Within PBEsol+D3, InSbSe2Te in R3m (lattice parameters set to BiSbSe2Te values) is found to have a lowest optical phonon at the zone centre (negative if imaginary) of 47.15 cm⁻¹.
Within MACE-MPA-0 (machine-learned potential), CdVN2 in R-3m is found to have a lowest optical phonon at the zone centre (negative if imaginary) of -158.9 cm⁻¹.
Within GFN1-xTB (tight binding), Ge2Si9C in P3m1 is found to have a lowest optical phonon at the zone centre (negative if imaginary) of -48.51 cm⁻¹.
Li2AgF6 in P-42_1m was studied in SevenNet-0 (machine-learned potential), where its lowest optical phonon at the zone centre (negative if imaginary) equals 21.34 cm⁻¹.
Within MACE-MPA-0+D3(BJ) (machine-learned potential), Sc2GaAl3N6 in Cm is found to have a lowest optical phonon at the zone centre (negative if imaginary) of 133.4 cm⁻¹.
ZrCo2 in Fd-3m was studied in SevenNet-0 (machine-learned potential), where its lowest optical phonon at the zone centre (negative if imaginary) equals 95.81 cm⁻¹.
Within EAM (force field), Au3Cu in Pm-3m is found to have a lowest optical phonon at the zone centre (negative if imaginary) of 83.38 cm⁻¹.
Within PBEsol, InScN2 in P3m1 is found to have a lowest optical phonon at the zone centre (negative if imaginary) of 121.3 cm⁻¹ and a mean electronic relative permittivity of 6.930.
WO3 in Pm-3m ((110) biaxial strain, ε = +0.75%) was studied in rVV10, where its lowest optical phonon at the zone centre (negative if imaginary) equals -292.4 cm⁻¹.
InGaN2 in P3m1 ((0001) biaxial strain, ε = -1%) was studied in PBEsol, where its lowest optical phonon at the zone centre (negative if imaginary) equals 102.5 cm⁻¹.
Within PBE, SnSi2Ge3 in I-4m2 is found to have a lowest optical phonon at the zone centre (negative if imaginary) of 62.70 cm⁻¹.
Au4AsF in P-43m was studied in PET-MAD-S 1.6 (machine-learned potential), where its lowest optical phonon at the zone centre (negative if imaginary) equals -26.15 cm⁻¹.
Within PET-OMat-S (machine-learned potential), wurtzite InP is found to have a lowest optical phonon at the zone centre (negative if imaginary) of 53.55 cm⁻¹.
SrNaIn2 in Fm-3m (-1.6% uniaxial deformation along [110]) was studied in PBE, where its lowest optical phonon at the zone centre (negative if imaginary) equals 54.18 cm⁻¹.
SrCaO2 in R-3m (at 6 GPa) was studied in r2SCAN, where its lowest optical phonon at the zone centre (negative if imaginary) equals 155.7 cm⁻¹.
NaLi2H3 in P-3m1 (-2% uniaxial strain along [11-20]) was studied in PBEsol, where its lowest optical phonon at the zone centre (negative if imaginary) equals 159.8 cm⁻¹ and its mean electronic relative permittivity equals 3.929.
LiAsF6 in R-3 was studied in PBE, where its lowest optical phonon at the zone centre (negative if imaginary) equals 71.16 cm⁻¹, its mean electronic relative permittivity equals 2.001, its long-wavelength refractive index (mean over directions) equals 1.415 and its birefringence (extraordinary less ordinary index) equals 0.000.
GaAlSb2 in P-4m2 (+3% uniaxial deformation along [110]) was studied in LDA, where its lowest optical phonon at the zone centre (negative if imaginary) equals 58.17 cm⁻¹.
Within PBEsol, hcp Au is found to have a lowest optical phonon at the zone centre (negative if imaginary) of 39.78 cm⁻¹.
TiO2 in P4_2/mnm (lattice parameters set to SnO2 values) was studied in rigid-ion Morse (force field), where its lowest optical phonon at the zone centre (negative if imaginary) equals 157.9 cm⁻¹.
Within PET-OMat-S (machine-learned potential), Ti3PtSi4 in Pm is found to have a lowest optical phonon at the zone centre (negative if imaginary) of 78.72 cm⁻¹.
Within PBE, InGaO3 in R-3 (+2% biaxial (0001) strain at constant perpendicular cell length) is found to have a lowest optical phonon at the zone centre (negative if imaginary) of 116.1 cm⁻¹.
A nanosheet of InS (lattice parameters set to InSe values) was studied in PBEsol, where its lowest optical phonon at the zone centre (negative if imaginary) equals 42.11 cm⁻¹.
Within GFN1-xTB (tight binding), AsGa3N4 in P3m1 is found to have a lowest optical phonon at the zone centre (negative if imaginary) of -84.36 cm⁻¹.